MnNi3 (#194), substitutional Fe on the Mn site, 1/6 substitution; r2SCAN meta-GGA; density of states within about 0.4 eV of the Fermi level: 0.671 states/eV per atom; spin polarisation near the Fermi level: -47.57 %; net spin moment of the cell: 33.52 μB; largest spin moment on one atom: 3.639 μB
Y4Ag (#87), substitutional Au on the Ag site, 1/5 substitution; r²SCAN+SOC; density of states within about 0.4 eV of the Fermi level: 1.247 states/eV per atom
Ni2InBi (#187), substitutional Ge on the Bi site (site 1 of 2), 1/9 substitution; r2SCAN meta-GGA; lattice constant a: 5.350 Å; lattice constant c: 8.547 Å; mean distance from the doped site to its 6 nearest neighbours: 2.528 Å; change in volume per atom: -1.692 %
Cd6S4SeTe (#1), substitutional Mn on the Cd site (next to 2 S, 1 Se and 1 Te), 1/12 substitution; DFT (PBEsol); calculated gap between filled and empty levels: 0.199 eV
Pb4Cd2S3Se3 (C2/m), (010) surface, 6.2 Å film; DFT (PBEsol); surface energy: 0.6 J/m²
(1 0 1) NaFeP surface (#129), 9.8 Å thin film; DFT (PBEsol); work function: 4.1 eV
PdNiGa (#129), substitutional Zn on the Pd site, 1/8 substitution; HSE06 hybrid DFT; density of states within about 0.4 eV of the Fermi level: 0.306 states/eV per atom
(1 0 0) ScGeTe surface (#129), 13.4 Å thin film; DFT (PBEsol); density of states within about 0.2 eV of the Fermi level: 0.547 states/eV per atom
(1 1 0) Bi2Pd surface (#225), 7.2 Å thin film; DFT (PBEsol); work function: 4.3 eV
MoIr3 (P63/mmc), Nb substituting for Mo, 25% Nb; MS0; density of states within about 0.4 eV of the Fermi level: 0.509 states/eV per atom
MgLaRh4 (#216), neutral Mg-on-La antisite, 24-site supercell; DFT (PBEsol); density of states within about 0.4 eV of the Fermi level: 0.895 states/eV per atom
Mg3Ga2Al, (010) surface slab, approximately 7 Å in thickness, {001}-oriented in the parent tetragonal frame, silver in place of the outermost magnesium; DFT (PBEsol) (remark: doubtful); work function: 4.4 eV